| formula | case | method | remark | Si–H attack distance (target atom to the attacking atom of the molecule) [Å] |
|---|---|---|---|---|
| F-doped silicon oxide (SiOF) with 7 at.% F (amorphous Si36F8O68 model) | reaction Si-F + H2 → Si-H + HF of one molecule with one Si-F bond, at one 1.59 Å bond picked as typical, with the attacked Si bonded to 1 F and 3 O, and the leaving F to 1 Si, in the product | r²SCAN+rVV10 | the glass is a bond-switching model | 1.47 |
| hydrogenated amorphous silicon carbide (a-SiC:H, 42 at.% H, Si40C44H60 cell) | reaction Si-CH3 + H2 → Si-H + CH4 of one molecule with one Si-CH3 bond, at one 1.88 Å bond picked as typical, with the attacked Si bonded to 4 C, and the leaving C to 3 H and 1 Si at angles of 109°, 112° and 113° to the bond, in the product | r²SCAN+rVV10 | the glass is a bond-switching model | 1.50 |